{"formula": "NbWRhCu", "sg": "Pmm2", "xc": "LDA", "calculated bandgap [eV]": 0.00}
{"formula": "TiV2Mo", "sg": "F-43m", "xc": "LDA", "calculated bandgap [eV]": 0.00}
{"formula": "Ba₂PbF₆", "sg": "Immm", "xc": "optB88-vdW", "calculated bandgap [eV]": 4.93}
{"formula": "Sb₂GeS", "sg": "I-42d", "xc": "PBEsol", "calculated bandgap [eV]": 0.00}
{"formula": "A15 Ti₃Pd", "xc": "PBEsol", "calculated bandgap [eV]": 0.00}
{"formula": "Ca₂PdNiZn", "sg": "Imm2", "xc": "HSE12", "calculated bandgap [eV]": 0.00}
{"formula": "Sc₂Zn₃Al", "sg": "Cm", "xc": "HISS", "calculated bandgap [eV]": 0.00}
{"formula": "VNbP2", "sg": "Pmc21", "xc": "r2SCAN+SOC", "calculated bandgap [eV]": 0.00}
{"formula": "TiPt₄Al", "sg": "Cmmm", "case": "(001) plane strained biaxially by +3%, remaining dimensions unchanged", "xc": "PBEsol", "calculated bandgap [eV]": 0.00}
{"formula": "La2MnFeO6", "sg": "R-3", "xc": "HSE06", "calculated bandgap [eV]": 1.42}
{"formula": "In2GaAs2Sb", "sg": "P1", "xc": "HSE06", "calculated bandgap [eV]": 0.30}
{"formula": "GaAsO₄ (gallium arsenate)", "sg": "C222₁", "xc": "r2SCAN+rVV10", "calculated bandgap [eV]": 4.08}